| Formula | Case | Functional | Remark | Marcus barrier for electron capture in charge state 0 [eV] | Eb,p (classical, CC diagram, q = -1 before capture) [eV] | Marcus barrier for hole capture in charge state -1 [eV] |
|---|---|---|---|---|---|---|
| zinc-blende Si0.5Ge0.5 | (V_Ge–O_i) defect complex, an ordered alloy, net spin 0 μB at charge 0 and 1 μB at charge -1, in a metastable form at charge -1 | HISS | such barriers missed their lab check, and real ones can be far lower | 0.23 | 1.64 | 0.47 |